First-principles data

Compound & Symmetry & Method & Result \\
\hline
ScIrRhGa & F-43m & HSE06 hybrid DFT & atomic volume 14.8 A^3/atom \\
La$_4$Se$_3$SF$_4$ & Fmm2 & r²SCAN+D3(BJ) & directionally averaged hole effective mass (harmonic mean) 0.602 m_e \\